DFT results

* MgTe₂O₅ (space group No. 60): DFT-r2SCAN static dielectric constant κ 14.6; vs measured: static permittivity 10.5 (ceramic, at 5.3 GHz)
* ZrGeSi (space group Cmcm): DFT-r2SCAN direction-averaged CLTE at 300 K (full QHA with r2SCAN) 9.9 ×10⁻⁶ K⁻¹, percentage of the positive CTE contribution offset by negative-Grüneisen modes at 300 K (r2SCAN) 0.00 %
* half-Heusler LiBeAs: r2SCANh calculated Eg^dir 3.60 eV, calculated band gap including spin-orbit coupling 1.65 eV, volumetric mass density 3.53 g/cm³, decomposition energy ΔEd (compound minus competing phases) 68 meV atom⁻¹; vs measured: LiBeAs (ZrSiS type, P4/nmm): density 3.41 g/cm³ (single crystal)
* nickel palladium silicide NiPdSi₂ (space group No. 26), (011)-oriented surface, without spin polarization: r2SCAN+rVV10 surface energy γ 1.91 J m-2
* Li₄Hg₃Pb intermetallic (space group No. 123): r2SCAN+rVV10 volumetric mass density 9.36 g/cm³, decomposition energy ΔEd (compound minus competing phases) 5 meV atom⁻¹, cohesive energy per atom 1.83 eV per atom, D(EF) 0.31 per eV per atom
* AuCdSn intermetallic (space group No. 216): DFT-r2SCAN volumetric mass density 10.10 g/cm³, decomposition energy ΔEd (compound minus competing phases) -39 meV atom⁻¹, cohesive energy per atom 2.76 eV per atom, D(EF) 0.29 per eV per atom
* SmMoO4Cl (space group C2/m): DFT-HSE06 (remark: 4f levels left out) calculated Eg^dir 4.42 eV, calculated band gap including spin-orbit coupling 4.04 eV
* magnesium cadmium oxide Mg₂CdO₃ (space group No. 164): AMSET without the carriers' screening of phonons (r2SCAN's bands fitted to HSE06's, with spin-orbit coupling) relative contribution of polar optical phonons to electron scattering in the pure crystal at 900 K 99 %, thermoelectric power factor (PF) anisotropy ratio, best/worst axis, with electron doping optimised for the best axis (AMSET, T = 900 K) 1.0, maximum n-type power factor along the best axis at 900 K (AMSET) 2.1 μW/(cm K²), AMSET n-type conductivity at 900 K for n = 10¹⁹ cm⁻³ 18 S/cm, AMSET carrier mobility at an n-type doping level of 10¹⁹ cm⁻³ and T = 900 K 11 cm²/(V s)
* Ag₂MgSiTe₄ (space group No. 82), temperature: 900, bands: hse06, carriers: holes, doping: 19: phonons at Γ and the response to a field (r2SCAN) AMSET input static dielectric constant ε0 9.8, effective energy of the polar optical phonons 23 meV
* SrDy2O4 (space group Fd-3m), (311) surface: DFT-r2SCAN surface energy γ 1.24 J m-2
* lead selenide Pb₂Se₃ (space group No. 12): optB86b-vdW volumetric mass density 7.43 g/cm³, D(EF) 0.037 per eV per atom
* indium hafnium nitride InHf₄N₃ (space group No. 194): DFT-r2SCAN Fermi velocity (RMS average) 4.33 10⁵ m/s, unscreened plasma frequency along a 2.87 eV, plasma frequency ωp along b 2.87 eV, plasma frequency along the c axis 2.74 eV